regular Si-O bond near the interface of HfO2/SiO2 on Si0.75Ge0.25(001) strained to Si, 0.5 Å into the amorphous SiO2 from interface 1, the upper (001) face of Si0.75Ge0.25 against SiO2, total charge 0, reaction: Si-O + H2O → Si-OH + H-O by HISS (remark: one path at one site in one model; may include a change elsewhere in the stack; the end differs between HSE06 and r2SCAN; not checked against measurements) → EFS relative to neutral site + H2O(g) 0.04 eV